Formula, Symmetry, Theory, Remark, Cell volume per atom [A^3/atom]
manganese zinc sulfide Mn₂ZnS₃, Immm, GGA-PBEsol, not the ground state, 15